{"formula": "CsRbPt3S4", "sg": "Fmm2", "xc": "DFT-PBE", "heat of formation [eV per atom]": -0.74}
{"formula": "GaGe2SbTe5", "sg": "P3m1", "case": "neutral Te on the Ga site, 36-atom supercell, referenced to the pure elements", "xc": "MACE-MPA-0 (machine-learned potential)", "remark": "doubtful: it includes the strain energy of another functional's geometry", "energy of formation [eV]": 0.77}
{"formula": "Co2Fe", "sg": "P-3m1", "case": "(0001) face, 12.1-Å-thick slab", "xc": "DFT-PBEsol", "workfunction [eV]": 5.16}
{"formula": "N2TiZr", "sg": "P4/mmm", "case": "(110) face, 4.4-Å-thick slab", "xc": "vdW-DF", "workfunction [eV]": 1.88}
{"formula": "Ag2Ni3Sn2", "sg": "Cm", "xc": "DFT (LDA)", "remark": "doubtful: it includes the strain energy of another functional's geometry", "heat of formation [eV per atom]": 0.09}
{"formula": "ilmenite-type zinc metastannate", "sg": "R-3", "case": "neutral Zn vacancy, 40-atom supercell, referenced to the pure elements", "xc": "SevenNet-l3i5 (machine-learned potential)", "energy of formation [eV]": 5.13}
{"formula": "hafnium titanate (HfTiO4)", "sg": "I-4m2", "case": "neutral Ti vacancy, periodic cell with 30 atoms", "xc": "DFT-r2SCAN", "calculated widest DOS gap near the Fermi level EF [eV]": 1.906, "calculated energy gap between occupied and unoccupied states [eV]": 1.379, "experimental value": "HfTiO4 (orthorhombic, Pbcn): optical gap 3.42 eV (film, annealed, indirect allowed transition, XPS Hf:Ti 0.38:0.62, optical absorption)"}
{"formula": "Fe4Mn2CoPt", "sg": "P4/mmm", "xc": "PET-OMat-S (machine-learned potential)", "C44 [GPa]": 104.4, "largest normal-mode wavenumber at the simulation cell's Brillouin-zone center [1/cm]": 295.9, "ΔH_mix relative to Fe4Co3Pt (P4/mmm) and Fe4Mn3Pt (P4/mmm) [meV per atom]": 9.634}
{"formula": "AlAs3GaIn", "sg": "P3m1", "xc": "DFT (LDA)", "remark": "doubtful: it includes the strain energy of another functional's geometry", "heat of formation [eV per atom]": -0.30}
{"formula": "LuAlO3", "sg": "R32", "xc": "DFT (LDA)", "harmonic mean of the directional hole effective masses [m_e]": 1.609}
{"formula": "AgBr2K", "sg": "P-3m1", "case": "(10-10) face, 7.3-Å-thick slab", "xc": "DFT-PBEsol", "surface energy per unit area [J/m²]": 0.13}
{"formula": "zirconium titanate (ZrTiO4)", "sg": "Pmn2_1", "xc": "PET-MAD-S 1.6+D3(BJ) (machine-learned potential)", "volume per atom [Å³/atom]": 11.5}